{"formula": "Cu2 Ni1 S3", "sg": "Imm2, #44", "xc": "r2SCAN", "field gradient Vzz (Cu) [×10²¹ V/m²]": -0.45, "field gradient's asymmetry (Cu)": 0.77, "quadrupole coupling size (Cu) [MHz]": 2.39, "highest NQR line (Cu) [MHz]": 1.31, "field gradient Vzz (Ni) [×10²¹ V/m²]": -1.17, "field gradient's asymmetry (Ni)": 0.33}
{"formula": "Al4 Sc1 Y5", "sg": "P4/mmm, #123", "xc": "r2SCAN", "colour CIELAB (L*)": 80, "colour CIELAB (a*)": 1, "colour CIELAB (b*)": 1, "colour CIELAB (C*)": 1}
{"formula": "Al1 Co1 Ir1 Nb1", "sg": "F-43m, #216", "xc": "r2SCAN", "net moment [μB per atom]": 0.50}
{"formula": "Fr2NbBr4Cl2", "sg": "I4/mmm", "xc": "HSE06", "sizes of the largest moments within atomic spheres (Nb) [μB]": 0.63}
{"formula": "Ag1 Cl5 Mn1", "sg": "Cc, #9", "xc": "r2SCAN+U+rVV10", "mean electron mass [electron masses]": 5.50}
{"formula": "defect chalcopyrite CdGa2S4", "sg": "I-4", "xc": "r2SCAN", "bulk modulus [GPa]": 44}
{"formula": "Zr2PtGe", "sg": "P21/m", "xc": "r2SCAN", "electrons per atom (filled shells, Ge 4p)": 3.2, "band centre from the Fermi level (filled shells, Ge 4p) [eV]": -2.95}
{"formula": "Cs3TbTm2Se6", "sg": "C2/m", "xc": "HSE06", "remark": "4f levels left out", "computed least direct gap [eV]": 3.06}